With r2SCAN+U, we obtain for Sr16Co2Fe6Mo8O45 (space group P1, No. 1) a net magnetization of 0.2 μB per atom. With DFT (r2SCAN), we obtain for the calcium cobalt nitride CaCoN (space group P4/mmm, No. 123) a net magnetization of 0.0 μB per atom.